Computed values

* OH-terminated amorphous HfO2 (6.7 OH nm⁻²), reaction O-[C6H11]* + MoO2Cl2 → O-MoOCl2(O[C6H11])* at a full inhibitor layer of 3-hexyne (bound by hexyne + H* → C6H11*; 2.5 per nm²), less one molecule per cell,, 1.19 nm² periodic slab, gas held at 10 Pa: transition-state theory on r2SCAN+rVV10 (remark: not checked against measurements; from a constrained structure, not a true saddle; one patch of a glass that a learned potential made; the product can fall back, so it assumes a further step that takes 1 s; with estimated vibrations) log10 of the net rate per site in s⁻¹, ignoring competing reactions (250 °C) -7.9, log10 of the net rate per site in s⁻¹, ignoring competing reactions (400 °C) -8.9, log10 of the net rate per site in s⁻¹, ignoring competing reactions (550 °C) -9.7
* pristine Cu(111), reaction Ru(tmm)(CO)3 → Ru(CO)3* + tmm* (Ru(tmm)(CO)3 = tricarbonyl(trimethylenemethane)ruthenium) at a full inhibitor layer of butyltrihydroxysilane (bound by Si(nBu)(OH)3 → SiC4H11O3* + ½ H2; 5.4 per nm²), less one molecule per cell,, 1.48 nm² periodic slab, gas held at 10 Pa: transition-state theory on r2SCAN+rVV10 (remark: not checked against measurements; a lower path may exist; a surface atom is drawn up, over an unknown barrier; from a constrained structure, not a true saddle; its electronic state is in doubt; the final products' energy is unknown; the inhibitors move aside, over an unknown barrier; the reference layer relaxed to a lower form; with estimated vibrations) log10 of the net rate per site in s⁻¹, ignoring competing reactions (150 °C) -44.8, log10 of the net rate per site in s⁻¹, ignoring competing reactions (250 °C) -36.4, log10 of the net rate per site in s⁻¹, ignoring competing reactions (350 °C) -30.6
* pristine Ru(0001), reaction Hf(NMe2)4 → Hf(NMe2)3* + NMe2* (Hf(NMe2)4 = tetrakis(dimethylamido)hafnium) at a full inhibitor layer of butylsilane (bound by SiH3(nBu) → SiC4H10* + H2; 6.3 per nm²), less one molecule per cell,, 1.57 nm² periodic slab, gas held at 10 Pa: transition-state theory on optB88-vdW//r2SCAN+rVV10 (remark: not checked against measurements; a surface atom is drawn up, over an unknown barrier; from a constrained structure, not a true saddle; the final products' energy is unknown; the reference layer relaxed to a lower form; with estimated vibrations) log10 of the net rate per site in s⁻¹, ignoring competing reactions (150 °C) -76.6, log10 of the net rate per site in s⁻¹, ignoring competing reactions (250 °C) -63.2, log10 of the net rate per site in s⁻¹, ignoring competing reactions (350 °C) -54.1
* pristine W(110), reaction [C5H7O2]* + WF6 → F* + [C5H7O2]WF5* at a full inhibitor layer of acetylacetone (enol) (bound by Hacac → C5H7O2* + ½ H2; 2.7 per nm²), 1.48 nm² periodic slab, gas held at 10 Pa: transition-state theory on rev-vdW-DF2//r2SCAN+rVV10 (remark: not checked against measurements; the adsorbed precursor is ionized, so this holds only at about one per cell; the product can fall back, so it assumes a further step that takes 1 s; with estimated vibrations) log10 of the net rate per site in s⁻¹, ignoring competing reactions (250 °C) -13.8, log10 of the net rate per site in s⁻¹, ignoring competing reactions (400 °C) -13.6, log10 of the net rate per site in s⁻¹, ignoring competing reactions (550 °C) -13.4
* a-Si3N4 slab terminated by NH2 (4.3 nm⁻²) and NH (4.3 nm⁻²), reaction Ru(tmm)(CO)3 → Ru(tmm)(CO)2* + CO (Ru(tmm)(CO)3 = tricarbonyl(trimethylenemethane)ruthenium) at a full inhibitor layer of pinacolborane (bound by HBpin + H* → BC6H12O2* + H2; 1.7 per nm²), less one molecule per cell,, 1.16 nm² periodic slab, gas held at 10 Pa: transition-state theory on optB88-vdW//r2SCAN+rVV10 (remark: not checked against measurements; an unconfirmed saddle; its edge-sharing tetrahedra may be unusually reactive; one patch of a glass that a learned potential made; the slab has a lower form; with estimated vibrations) log10 of the net rate per site in s⁻¹, ignoring competing reactions (150 °C) -7.9, log10 of the net rate per site in s⁻¹, ignoring competing reactions (250 °C) -6.4, log10 of the net rate per site in s⁻¹, ignoring competing reactions (350 °C) -5.4
* methylated amorphous SiO2 (a model of SiOCH), with 2.8 Si-CH3 and 1.4 OH per nm², carrying the product of O-H* + Mo(cht)(CO)3 → O-Mo(CO)3(cht·H)*, reaction Mo(CO)3(cht·H)* + H2 → MoH(CO)3(cht·H)* + H* (with that H on an atom that held the fragment), 1.45 nm² cell, gas at 10 Pa: transition-state theory on rev-vdW-DF2//r2SCAN+rVV10 (remark: not checked against measurements; a by-product's leaving isn't counted; a higher saddle may lie on the way; a product has no bond to the surface, and might desorb; one patch of a glass that a learned potential made; other bonds change too; the precursor's own reaction is doubtful; the product can fall back, so it assumes a further step that takes 1 s; the slab may have a lower form; with estimated vibrations) log10 of the net rate per site in s⁻¹, ignoring competing reactions (150 °C) -15.4, log10 of the net rate per site in s⁻¹, ignoring competing reactions (250 °C) -14.7, log10 of the net rate per site in s⁻¹, ignoring competing reactions (350 °C) -14.3, log10 of the net rate per site in s⁻¹, ignoring competing reactions (450 °C) -14.0
* OH-terminated amorphous Al2O3 (7.2 OH nm⁻²), reaction [C8H18O3P]* + Mo(CO)6 → [C8H18O3P]Mo(CO)5* + CO at a full inhibitor layer of octylphosphonic acid (bound by OctPO3H2 → OctPO3H2*; 4.5 per nm²), less one molecule per cell,, 1.11 nm² periodic slab, gas held at 10 Pa: transition-state theory on optB88-vdW//r2SCAN+rVV10 (remark: not checked against measurements; one patch of a glass that a learned potential made; the reference layer relaxed to a lower form; the slab has a lower form; with estimated vibrations) log10 of the net rate per site in s⁻¹, ignoring competing reactions (150 °C) -13.0, log10 of the net rate per site in s⁻¹, ignoring competing reactions (250 °C) -10.6, log10 of the net rate per site in s⁻¹, ignoring competing reactions (350 °C) -8.9
* pristine Mo(110), reaction [C6H5N]H* + InCp → [C6H5N]In* + CpH (InCp = (cyclopentadienyl)indium) at a full inhibitor layer of aniline (bound by aniline → C6H6N* + ½ H2; 2.6 per nm²), 1.54 nm² periodic slab, gas held at 10 Pa: transition-state theory on optB88-vdW//r2SCAN+rVV10 (remark: not checked against measurements; an unconfirmed saddle; with estimated vibrations) log10 of the net rate per site in s⁻¹, ignoring competing reactions (150 °C) -11.4, log10 of the net rate per site in s⁻¹, ignoring competing reactions (250 °C) -9.3, log10 of the net rate per site in s⁻¹, ignoring competing reactions (350 °C) -7.8